DFT results

Mg5Zn [P4/mmm]; r2SCAN; colour CIELAB (L*) 97; colour CIELAB (a*) 0.00; colour CIELAB (b*) 0.00; colour CIELAB (C*) 0.00
PdMgCaGe$_2$ [I$\bar{4}$m2]; r2SCAN; colour CIELAB (L*) 71; colour CIELAB (a*) 1; colour CIELAB (b*) -1; colour CIELAB (C*) 1
Ag$_2$CuZr [Pmm2]; r2SCAN; colour CIELAB (L*) 85; colour CIELAB (a*) -2; colour CIELAB (b*) 14; colour CIELAB (C*) 14
Co$_3$FeTi$_2$ [P$\bar{3}$m1]; r2SCAN; colour CIELAB (L*) 78; colour CIELAB (a*) 1; colour CIELAB (b*) 0.00; colour CIELAB (C*) 1
Pt$_2$IrLa$_6$Br$_3$ [C2/m]; r²SCAN+rVV10; colour CIELAB (L*) 58; colour CIELAB (a*) 8; colour CIELAB (b*) 1; colour CIELAB (C*) 8
HoB4 [P4/mbm]; r2SCAN; colour CIELAB (L*) 65; colour CIELAB (a*) 7; colour CIELAB (b*) 3; colour CIELAB (C*) 7
Zn3In3Ga8 [Immm]; r2SCAN; colour CIELAB (L*) 95; colour CIELAB (a*) 0.00; colour CIELAB (b*) 0.00; colour CIELAB (C*) 0.00
PtLa$_2$Ca [Cmcm]; r2SCAN; colour CIELAB (L*) 82; colour CIELAB (a*) -4; colour CIELAB (b*) 11; colour CIELAB (C*) 12
Ni$_4$Ti$_4$Si$_7$ [I4/mmm]; r2SCAN; colour CIELAB (L*) 76; colour CIELAB (a*) 0.00; colour CIELAB (b*) 6; colour CIELAB (C*) 6
La8GeTe4S3 [R-3m]; r²SCAN+rVV10; colour CIELAB (L*) 54; colour CIELAB (a*) 0.00; colour CIELAB (b*) -6; colour CIELAB (C*) 6
SnZnMg$_6$ [Amm2]; r2SCAN; colour CIELAB (L*) 94; colour CIELAB (a*) 0.00; colour CIELAB (b*) 0.00; colour CIELAB (C*) 0.00
Sc$_4$SeS$_2$ [R$\bar{3}$m]; r2SCAN; colour CIELAB (L*) 73; colour CIELAB (a*) 8; colour CIELAB (b*) 18; colour CIELAB (C*) 20
Mg4Ir [I4/m]; r2SCAN; colour CIELAB (L*) 80; colour CIELAB (a*) -3; colour CIELAB (b*) 5; colour CIELAB (C*) 6
Ga$_5$Mn$_2$ [P4/mbm]; r2SCAN; colour CIELAB (L*) 80; colour CIELAB (a*) 0.00; colour CIELAB (b*) 7; colour CIELAB (C*) 7
Sn$_2$CuLa$_8$ [C2/m]; r2SCAN; colour CIELAB (L*) 80; colour CIELAB (a*) -1; colour CIELAB (b*) 3; colour CIELAB (C*) 3
Ga$_2$Pt$_2$Hf [Pmmn]; r2SCAN; colour CIELAB (L*) 76; colour CIELAB (a*) -2; colour CIELAB (b*) 2; colour CIELAB (C*) 3
La2Rh4GaSn3 [P-4m2]; r2SCAN; colour CIELAB (L*) 76; colour CIELAB (a*) -2; colour CIELAB (b*) 1; colour CIELAB (C*) 3
AgPd$_3$Ba$_2$ [R$\bar{3}$m]; r2SCAN; colour CIELAB (L*) 73; colour CIELAB (a*) 3; colour CIELAB (b*) -4; colour CIELAB (C*) 5
Zr$_3$Hf$_4$ScN$_8$ [R$\bar{3}$m]; r2SCAN; colour CIELAB (L*) 96; colour CIELAB (a*) -3; colour CIELAB (b*) 10; colour CIELAB (C*) 11
rock-salt GeS [Fm-3m]; r2SCAN; colour CIELAB (L*) 83; colour CIELAB (a*) 2; colour CIELAB (b*) -7; colour CIELAB (C*) 7
Mo$_2$VB$_2$ [Cmmm]; r2SCAN; colour CIELAB (L*) 77; colour CIELAB (a*) 3; colour CIELAB (b*) 1; colour CIELAB (C*) 3
LaPd4CuIn2 [R-3m]; r2SCAN; colour CIELAB (L*) 79; colour CIELAB (a*) 2; colour CIELAB (b*) 7; colour CIELAB (C*) 8
Zr$_3$S [I$\bar{4}$]; r2SCAN; colour CIELAB (L*) 80; colour CIELAB (a*) 0.00; colour CIELAB (b*) 2; colour CIELAB (C*) 2
Nb4InGeC2 [P-6m2]; r2SCAN; colour CIELAB (L*) 75; colour CIELAB (a*) 0.00; colour CIELAB (b*) -2; colour CIELAB (C*) 2